First-principles data

1. CeTbSe₃ in R3c, No. 161: r2SCAN incompressibility 58 GPa
2. KGdOF₂ in Pnma, No. 62: r2SCAN magnetization M 0.00 Bohr magnetons per atom
3. Y₃ScO₆ in Ia3̄, No. 206: r2SCAN mass density 4.79 g/cm^3, signed distance to the hull of all other phases (positive above) 29 meV/atom, cohesive energy E_c 7.19 eV per atom
4. R-Nb₂O₅: r2SCAN calculated band-gap energy 2.73 eV [experimental value: Nb2O5 (U3O8 type): band gap = 3.3 eV]
5. Zr₂Ni₆Rh(1 1 1̄) surface in C2/m, No. 12: r2SCAN γ_surf 2.29 J m⁻²
6. Co₂RhPd₂ in I4/mmm, No. 139: r2SCAN maximum local magnetic moment 2.27 Bohr magnetons, saturation magnetisation μ_0M_s 1.03 T, absolute spin polarisation at the Fermi level 63 %, energy gain of the FM state over the most stable alternative spin configuration 23.6 meV per magnetic atom
7. Os₂Te₃Se in P2₁, No. 4: HSE06 calculated band-gap energy 0.50 eV
8. SrNiGa₃(1 0 0) surface in I4mm, No. 107, NSP calculation: r2SCAN γ_surf 1.00 J m⁻²
9. Bi₂In₃OF₁₃ in P1̄, No. 2: HSE06 calculated smallest direct gap 3.57 eV, calculated energy gap including spin-orbit interaction 3.41 eV
10. Co2NiPt4Au2 in C2/m: r2SCAN magnetization M 0.00 Bohr magnetons per atom
11. MgNiGa₂ in Cmcm, No. 63: r2SCAN atomic volume 15.2 A^3/atom
12. Sr₄GeTe₂(1 0 1) surface in I4̄2d, No. 122: r2SCAN+rVV10 (remark: may be polar) γ_surf 0.69 J m⁻²
13. Ba₂CeNbN₄ in P4mm, No. 99: r2SCAN (remark: the magnetic order is undecided) maximum local magnetic moment 0.44 Bohr magnetons, saturation magnetisation μ_0M_s 0.00 T, absolute spin polarisation at the Fermi level 0.00 %, energy gain of the FM state over the most stable alternative spin configuration -1.8 meV per magnetic atom
14. La₄Si₂AsO₈Cl in P2₁/m, No. 11: r2SCAN+rVV10 elastic shear modulus 49 GPa, Young's modulus 127 GPa
15. CdZn₂Sn₃N₆(3 2 0) surface in Pna2₁, No. 33: r2SCAN+rVV10 ionization energy 5.19 eV
16. Ga3BO6 in Pnma: r2SCAN mass density 5.72 g/cm^3, signed distance to the hull of all other phases (positive above) 24 meV/atom, cohesive energy E_c 5.37 eV per atom
17. Rb₂LiAlAs₂ in Cmce, No. 64: HSE06+D3 calculated band-gap energy 2.31 eV
18. InAlO₃ in R3c, No. 161: G0W0 with spin-orbit coupling calculated band-gap energy 4.80 eV
19. LiV₃Cu₃ in Cmmm, No. 65: r2SCAN elastic shear modulus 55 GPa, Young's modulus 143 GPa
20. K₂BaV₂(PO₄)₄ in C2/m, No. 12: r2SCAN+U mass density 3.32 g/cm^3, signed distance to the hull of all other phases (positive above) 17 meV/atom
21. PtTi₄O₁₀ in I4₁/a, No. 88: r2SCAN formation energy from the elements -2.71 eV per atom
22. CdZnBe₃S₅ in P1, No. 1: r2SCAN+rVV10 incompressibility 86 GPa
23. La₈Ta₇PO₃₂ in P1, No. 1: r2SCANh formation energy from the elements -3.44 eV per atom
24. SrLu₂Hf₄S₁₂ in P3̄1m, No. 162: r2SCAN elastic shear modulus 20 GPa, Young's modulus 49 GPa
25. Ca₃SnTe₄ in Pm3̄m, No. 221, neutral vacant Ca site, Ca-rich chemical potentials: r2SCAN E_f 3.84 eV
26. BaCHF₂ in P1̄, No. 2: r2SCAN+rVV10 magnetization M 0.00 Bohr magnetons per atom
27. NaAlO₂ in Cc, No. 9: HSE06 calculated band-gap energy 4.74 eV
28. MgZnAs2 in C2/m: HSE06 calculated band-gap energy 0.00 eV
29. V₃Se₃S in P2₁/m, No. 11: r2SCAN incompressibility 49 GPa
30. KTi₃Sb₅ in P6/mmm, No. 191: r2SCAN+rVV10 elastic shear modulus 10 GPa, Young's modulus 27 GPa
31. LuHf₂Pt₃Sn₂Bi(1 3 0) surface in Imm2, No. 44: r2SCAN γ_surf 1.63 J m⁻²
32. TlBiS2 in Fd-3m: r2SCAN elastic shear modulus 25 GPa, Young's modulus 65 GPa